Calculated properties

| Compound | Space group | Case | Method | Zero-frequency electronic refractive index n(0) within DMFT |
|---|---|---|---|---|
| Al2VO5 | Cmcm, #63 | double counting: following, kelvin: 600, wavelength: 633 | PBEsol+DMFT at 600 K with a U on the anions, paramagnetic, at long wavelengths | 1.92 |